Calculations on tetragonal Pb₄CdTeSe₄ (I4/m) with PET-OMAD-S (machine-learned potential) yield a formation energy from the elements of -0.47 eV/atom.

With PET-OMat-S (machine-learned potential), we obtain for tetragonal Ni₂AuGa (P4/mmm) a formation energy from the elements of -0.22 eV/atom.

With HSE06+D3(BJ), we obtain for rhombohedral aluminium monotelluride (AlTe) (R3m) (remark: doubtful: it includes the strain energy of another functional's geometry) a formation energy from the elements of -0.38 eV/atom.

With MACE-MPA-0 (machine-learned potential), we obtain for Al3BiSb2O6 (C2/m) a formation energy from the elements of -2.05 eV/atom.

Calculations on tetragonal CaFeMnP₂ (I-4m2) with DFT-HSE06 yield a formation energy from the elements of -0.20 eV/atom.

Calculations on cubic ScRhCuZn (F-43m) with PET-OMAD-S (machine-learned potential) yield a formation energy from the elements of -0.49 eV/atom.

With PET-OMat-S (machine-learned potential), we obtain for monoclinic Pb₄AsSbBr₂ (P2/m) a formation energy from the elements of -0.42 eV/atom.

Calculations on Ga4AlAs2Sb3 (Cm) with r²SCAN+rVV10 yield a formation energy from the elements of -0.29 eV/atom.

Calculations on monoclinic In₆BiSb₂Te₂Se (C2/m) with DFT-HSE06 yield a formation energy from the elements of -0.22 eV/atom.

Calculations on tetragonal ZrIr₂Zn (P4/mmm) with DFT-r2SCAN yield a formation energy from the elements of -0.73 eV/atom.

With SevenNet-0 (machine-learned potential), we obtain for tetragonal YCu₄Zn₂ (I4/mmm) a formation energy from the elements of -0.21 eV/atom.

Calculations on tetragonal InAl₄P₃As₂ (I-4m2) with mBEEF yield a formation energy from the elements of -0.64 eV/atom.

With DFT (LDA), we obtain for tetragonal Ni₂InSn (P4/mmm) a formation energy from the elements of -0.13 eV/atom.

With SevenNet-l3i5 (machine-learned potential), we obtain for YNi2Zn (R-3m) a formation energy from the elements of -0.40 eV/atom.

Calculations on tetragonal La₂AsS (P4/mmm) with AM05 yield a formation energy from the elements of -1.93 eV/atom.

Calculations on monoclinic Sr₂N₂Cl (C2/c) with DFT-PBEsol yield a formation energy from the elements of -1.29 eV/atom.

Calculations on Au2AgZn (Cmmm) with SCAN+rVV10 yield a formation energy from the elements of -0.15 eV/atom.

Calculations on cubic Tl₂SiCl₆ (Fm-3m) with MS2 yield a formation energy from the elements of -1.10 eV/atom.

With DFT-r2SCAN, we obtain for orthorhombic LaPdIn₂Si (Imm2) a formation energy from the elements of -0.63 eV/atom.

With DFT (LDA), we obtain for cubic YScZnNi (F-43m) a formation energy from the elements of -0.36 eV/atom.

With DFT-r2SCAN, we obtain for TiNb2AlC2 (P63/mmc) a formation energy from the elements of -0.80 eV/atom.

Calculations on tetragonal Ir₅Ru₃ (P4/mmm) with RPA@r²SCAN yield a formation energy from the elements of -0.04 eV/atom.

With DFT-r2SCAN, we obtain for BaSr2Y4O9 (R3) a formation energy from the elements of -3.49 eV/atom.

With SOGGA, we obtain for orthorhombic GeSi₃ (Cmme) a formation energy from the elements of 0.11 eV/atom.

With DFT-r2SCAN, we obtain for tetragonal Cd₄HgSeTe₄ (I-4) a formation energy from the elements of -0.53 eV/atom.

With PET-OMAD-S (machine-learned potential), we obtain for tetragonal TiIr₂Zn (P4/mmm) a formation energy from the elements of -0.62 eV/atom.

With r²SCAN+D3(BJ), we obtain for monoclinic W₃MoS₇O (Pm) a formation energy from the elements of -1.10 eV/atom.

With DFT-r2SCAN, we obtain for In3AsSb2 (Imm2) a formation energy from the elements of -0.28 eV/atom.

With DFT-PBEsol, we obtain for cubic CaAlAg₄ (F-43m) a formation energy from the elements of -0.14 eV/atom.

Calculations on tetragonal Cr₄Mg (I4/m) with DFT-r2SCAN yield a formation energy from the elements of 0.57 eV/atom.

Calculations on AlB2 (P6/mmm) with mBEEF yield a formation energy from the elements of -0.05 eV/atom. Experimentally, it has a formation enthalpy of -16 kcal/mol (298 K).

With vdW-DF2, we obtain for Ga2B2P3Sb (R3m) a formation energy from the elements of -0.06 eV/atom.